Calculated properties

Si DB backed by three Si atoms near the Si(001)/HfSiO<sub>4</sub> interface, 0.5 Å into the Si from interface 2, the lower (001) face of Si against HfSiO4, total charge 0, reaction: Si• + HCl → Si-Cl + H; r2SCAN (remark: one path at one site in one model; not checked against measurements); ΔE(∞), reactants and products each at infinite separation 0.64 eV
clean Ge(100)-p(2×2) surface with asymmetric dimers, N atom (in H3N2; bonded to 2 H and N, and to Ge of the surface) of the adsorbed product of the step N2H4 → NHNH2* + H* (N2H4 dissociates at a bond to H), coverage 0.78 per nm²; r²SCAN on r²SCAN+rVV10 geometries (remark: the product may have lower forms); Q<sub>Bader</sub> of N (ground state) -0.86 e; Bader charge on core-ionised N, counting the hole's positive charge -0.98 e; adsorbate's uptake of Bader electrons in response to core ionisation (overstates the charge transfer) 0.39
BAs (F-43m) with 6.25% of the As atoms replaced by O (2.3×10²¹ cm⁻³), periodic array of neutral dopants, at the undoped r2SCAN lattice, site symmetry mm2; r2SCAN (remark: not checked against measurements); mean linear eigenstrain of the cell -0.197 %; dopant-induced linear strain normalized to dopant density -0.86 Å^3; calculated bandgap shift caused solely by the dopants' lattice strain -0.006 eV
amorphous-phase InGaZnO<sub>4</sub>, In atom (bonded to 6 O and 1 H; to 6 O without the defect; 2.25 Å from the defect) at an O vacancy with one H 2.3 Å away (charge +1; as H on metal; the missing O was bonded to 1 In, 1 Ga and 2 Zn; the metals nearest to the vacant site are Ga at 2.0 Å, Zn at 2.2 Å, Zn at 2.4 Å, In at 3.0 Å and Ga at 3.1 Å); r2SCAN (remark: not checked against measurements; a learned potential made the glass; without the cell's charged background, about 0.2 eV higher per unit of positive charge; with the core hole its sign may differ); ΔE<sub>B</sub>(In 1s, initial state) with respect to the pristine-film In average 0.23 eV; In 1s binding energy shift in the initial-state approximation, relative to the same atom without the defect 0.20 eV
zincblende SeZn [F-43m, No. 216], complex of an In atom occupying a Zn lattice site and the H interstitial, charge 0, C3v symmetry; PBEsol at r²SCAN's lattice; bond length r(H–In) at the defect centre (64-site cell, one-point Brillouin-zone sampling) 1.818 Å
pristine Ir(111), intact adsorbed SiH3(NiPr2), coverage 0.98 per nm²; r²SCAN on r²SCAN+rVV10 geometries (remark: at best metastable, as a reacted form is lower); work function Φ of the adsorbate/substrate system 5.17 eV
6L MoS<sub>2</sub> stacked AbA CaC AbA CaC AbA BcB, sites lettered from the bottom, anions in capitals; rev-vdW-DF2 with spin-orbit coupling (remark: not checked against measurements); absolute Γ-point VBM position (referenced to the vacuum above) -5.594 eV; proportion of the valence-band-edge state localised in layer 1 from the bottom 2 %; proportion of the valence-band-edge state localised in layer 2 from the bottom 12 %; proportion of the valence-band-edge state localised in layer 3 from the bottom 25 %; proportion of the valence-band-edge state localised in layer 4 from the bottom 28 %; proportion of the valence-band-edge state localised in layer 5 from the bottom 25 %
gaseous HfPh(OMe)3, name: trimethoxo(phenyl)hafnium; G0W0@ωB97X-D3(BJ)//ωB97X-D3(BJ) (remark: not checked against measurements); binding energy of occupied level 13, counted from the highest, with levels of like energy grouped 15.4 eV; binding energy of occupied level 14, counted from the highest, with levels of like energy grouped 15.5 eV; binding energy of occupied level 15, counted from the highest, with levels of like energy grouped 16.6 eV; binding energy of occupied level 16, counted from the highest, with levels of like energy grouped 18.9 eV; binding energy of occupied level 17, counted from the highest, with levels of like energy grouped 21.9 eV; binding energy of occupied level 18, counted from the highest, with levels of like energy grouped 22.8 eV
(110)-stacked superlattice of perovskite-structured CaTiO<sub>3</sub> and CaZrO<sub>3</sub>, 1 and 1 cation planes in turn, stress-free, space group P21/c; r²SCAN+rVV10 (remark: not checked against measurements); maximum oxygen offset with respect to its site in the ideal structure 0.62 Å
amorphous In-Zn oxide (In:Zn = 1:1), O atom (bonded to 3 In and 1 Zn; 3.02 Å from the defect) at interstitial H (charge -1; as a hydroxyl; nearest metals Zn at 2.5 Å, Zn at 2.5 Å, In at 2.6 Å, In at 2.9 Å and In at 3.1 Å); r2SCAN (remark: not checked against measurements; a learned potential made the glass; it may ionize in a larger cell; metals trap two of the electrons, and in HSE06 such forms are almost never as stable as charge +1; includes a lasting rearrangement of the glass; without the cell's charged background, about 0.2 eV higher per unit of positive charge; with the core hole its sign may differ); ΔE<sub>B</sub>(O 1s, initial state) with respect to the pristine-film O average 0.47 eV; O 1s binding energy shift in the initial-state approximation, relative to the same atom without the defect -0.06 eV
pristine TiN (100) facet, O atom (in CO; bonded to C) of the adsorbed product of the step W(CO)6 → W(CO)5* + CO*, coverage 0.86 per nm²; r²SCAN ΔSCF on r²SCAN+rVV10 geometries (remark: its lab check passed, but had no case like this; the program warned about the relaxation's electronic state; the product may have lower forms); O 1s BE (vs. E<sub>F</sub>, one-point calibration to experiment) 533.23 eV
vapor-phase conversion of TaH<sub>2</sub>(CH<sub>3</sub>O)<sub>3</sub> and BH<sub>3</sub> into TaH<sub>3</sub>(CH<sub>3</sub>O)<sub>2</sub> and BH<sub>2</sub>OCH<sub>3</sub> by exchange of ligands; collision-limit rate theory on CCSD(T)//ωB97X-D3(BJ) (remark: not checked against measurements; no saddle was found, and the real rate may be far lower; the pair may be trapped as a complex); upper bound on log10 k<sub>HPL</sub> at 100 °C (k in cm³/molecule/s) -9.2; upper bound on log10 k<sub>HPL</sub> at 200 °C (k in cm³/molecule/s) -9.2; upper bound on log10 k<sub>HPL</sub> at 300 °C (k in cm³/molecule/s) -9.1; upper bound on log10 k<sub>HPL</sub> at 400 °C (k in cm³/molecule/s) -9.1